First-principles data

crystal & symmetry & system & functional & remark & result \\
\hline
pristine iridium (111) substrate & - & N atom (bonded to 2 C and Zr, and to Ir of the surface; one of 2 alike) of intact adsorbed Zr(NEtMe)4, coverage 0.63 per nm² & PBEsol ΔSCF on r²SCAN+rVV10 geometries & not checked against measurements & core-level N 1s binding-energy shift (relative to N bonded to 2 C and Zr in gaseous Zr(NEtMe)4, after adding the adsorbate-free surface's work function) 0.84 eV \\
BN & F-43m & Sc on B's site, charge 0, atom: N with 3 B at 1.51 Å and 1 Sc at 1.89 Å, 1.9 Å from the defect & r²SCAN ΔSCF & such values missed their lab check & N 1s core-level binding energy shift from the defect-free crystal -1.16 eV; N 1s initial-state CLS vs. defect-free bulk -1.14 eV; ΔE$_B$(N 1s) due to final-state effects (vs. the pristine host) -0.02 eV \\
Si3N4 on the polar faces of Al0.25Ga0.75N & - & N atom (bonded to 4 Si at 1.73 to 1.93 Å; 5.0 Å from the defect's centre; 5.5 Å into the amorphous Si3N4 from the interface at the metal face (0001) of Al0.25Ga0.75N) at an N vacancy (charge +3; 3.7 Å into the amorphous Si3N4 from the interface at the N face (000-1) of Al0.25Ga0.75N) in a stack & r²SCAN ΔSCF on HSE06 geometries & atoms' shifts narrowly missed their lab check; one small model of the interface; includes a wider rearrangement of the stack; atoms move off their sites; a bond of the stack has broken & N 1s BE shift vs. the same atom without the defect 2.50 eV \\
bare InP (110) substrate & - & N atom (bonded to 2 C, and to In of the surface) of intact adsorbed pyridine, coverage 0.68 per nm² & r²SCAN ΔSCF on r²SCAN+rVV10 geometries & not checked against measurements; less sure, as electrons probably drifted into a level that the hole pulls down & nitrogen 1s core-level binding energy shift relative to N with 2 C neighbours in gaseous pyridine 0.10 eV; final-state (screening) part of the N 1s shift (relative to N bonded to 2 C in gaseous pyridine) -2.23 eV \\